| Crystal | Space group | Functional | Result |
|---|---|---|---|
| LiInO2 | Fd-3m | r²SCAN | density 5.79 g/cm³; energy above competing phases 24 meV/atom; cohesive energy 4.34 eV/atom |
| RhPdAl2 | P4/mmm | r²SCAN | calculated band gap 0.00 eV |